Calculated properties

With rev-vdW-DF2, we obtain for Cl transfer to the surface (SiCl4* → SiCl3* + Cl*) on the Si-terminated (112) slab of tetragonal WSi2 with a preadsorbed Br layer of 6.4 atoms nm⁻² (1.24 nm² cell) (remark: this method missed its lab check on clean surfaces' barriers; the surface itself rearranges; the layer rearranges into a lower form than its reference; the layer has a lower arrangement that the search missed; counts from the reactant's rearranged layer; the top may be too high, as its layer is in a higher form than the reactant's) an E_a from the adsorbed reactant of 1.80 eV.